DFT results

formula, space group, system, theory, remark, result
Co5Pd3, P3m1, "(11-20) face, thickness t = 3.9 Å", DFT-r2SCAN, -, density of states within about 0.2 eV of the Fermi level 0.789 states/eV per atom; spin polarisation near the Fermi level -60.59 %; largest spin moment on one atom 2.215 μB
Co4Pd8Ni3Pt, R3m, -, SOGGA11, -, net magnetic moment 0.8 μB per atom
TiNbWN3, P-6, "neutral W vacancy defect, 36-site supercell, all Δμ = 0 relative to the elemental phases", DFT-HSE06, doubtful: it includes the strain energy of another functional's geometry, formation energy 2.8 eV
Nb3Au2, I4/mmm, "Au-site Sb, 1 out of 10", WC, -, density of states within about 0.4 eV of the Fermi level 0.623 states/eV per atom
Ti5Co, P63/mmc, -, SevenNet-l3i5 (machine-learned potential), -, volume 16 Å³ per atom
Sc4Ir2Rh, R-3m, "(0001) surface, 21.9 Å film", DFT-r2SCAN, -, surface energy 1.2 J/m²
YCoSn, Pnma, -, MACE-MPA-0 (machine-learned potential), -, formation energy -0.5 eV per atom
Sr3Ag2Zn2P4, P-3m1, "P-site Si (4-fold site), 1 out of 16", vdW-DF2, -, density of states within about 0.4 eV of the Fermi level 0.127 states/eV per atom
Ba2GeBi2, C2/m, "(0 1 0) face, thickness t = 9.2 Å", DFT (LDA), doubtful: it includes the strain energy of another functional's geometry, surface energy 0.6 J/m²
HgTl, Pm-3m, "(110) surface, 5.3 Å film", r2SCAN+SOC, -, density of states within about 0.2 eV of the Fermi level 0.595 states/eV per atom
ordered Pb4SnSe3Te1.5S0.5, Pm, -, DFT-PBEsol, doubtful: the gap is so narrow that the bands may be crossed or inverted, calculated band gap 0.0 eV
Bi2Te2Se, P2_1/m, "(0 1 0) face, thickness t = 8.7 Å", DFT-PBEsol, -, electron affinity 4.7 eV
Ra2YOsO6, Fm-3m, "O-site S, 1 out of 18", DFT-HSE06, not the ground state; doubtful: it includes the strain energy of another functional's geometry, substitution energy 3.4 eV
CoCuSn4, R-3m, "(11-20) face, thickness t = 6.6 Å", r2SCAN+rVV10, -, work function 4.6 eV
In6Ga, C2/m, "In-site Mg (next to 2 Ga and 10 In), 1 out of 24", DFT-r2SCAN, doubtful: it includes the strain energy of another functional's geometry, substitution energy -0.2 eV
ordered Cd0.25Hg0.5Zn0.25Te, P-42m, "Zn-site B, 1 out of 4", DFT-HSE06, -, calculated widest gap near the Fermi level 0.619 eV; calculated gap between filled and empty levels 0.000 eV
YB2C, Pbam, "(0 1 0) face, thickness t = 10.2 Å", MS-PBEl, doubtful: it includes the strain energy of another functional's geometry, surface energy 2.6 J/m²
FeIr2Rh, -, "(100) surface slab, approximately 8 Å in thickness, {110}-oriented with respect to the parent tetragonal axes", DFT (LDA), -, calculated band gap 0.0 eV
Ti3MoGa2, P4/mmm, "(1 1 0) face, thickness t = 4.5 Å", DFT-HSE06, doubtful: it includes the strain energy of another functional's geometry, surface energy 2.1 J/m²
Y4RhNi, C2/c, "(010) surface, 13.1 Å film", PET-MAD-S 1.6 (machine-learned potential), -, surface energy 0.9 J/m²
ZrPt3Se5Te3, P3m1, -, rVV10, -, density of states within about 0.4 eV of the Fermi level 0.389 states/eV per atom
Y5ScN6, C2/m, -, DFT-r2SCAN, -, shortest distance between two atoms 2.362 Å
NbVO5, P21/m, "(010) surface, 3.7 Å film", DFT-PBEsol, -, electron affinity 4.9 eV
ordered In0.125Ga0.75Al0.125N, F-43m, "neutral In self-interstitial, 32-atom simulation cell", DFT-r2SCAN, -, largest shift of a host atom 1.951 Å
TaAu2Cu, P4mm, "(1 1 0) face, thickness t = 6.1 Å", DFT-PBEsol, -, surface energy 1.8 J/m²
Cd3Zn3TeS3Se2, Cm, -, evGW@r2SCAN, -, calculated band gap 2.0 eV
ordered Sn0.5Ge0.5N, Ima2, -, DFT-r2SCAN, -, static dielectric constant 25
Ti3SiO8, Pm, "neutral O vacancy defect (site 4 of 8), 24-atom simulation cell", DFT-PBEsol, -, net spin moment of the cell 2 μB; largest spin moment on one atom 0.408 μB
Zr2GaN, R3m, -, TM, doubtful: it includes the strain energy of another functional's geometry, formation energy -1.2 eV per atom
Sn2InSbTe5, Cmc2_1, "2D form, number of layers: 1", DFT-HSE06, -, calculated band gap 1.0 eV
ordered Sn0.5Ge0.5Se0.5Te0.5, R3m, -, LAK, doubtful, hole mass (harmonic mean over directions) 0.179 m_e
CaNbRh, P4/nmm, -, SOGGA, -, density of states within about 0.4 eV of the Fermi level 0.724 states/eV per atom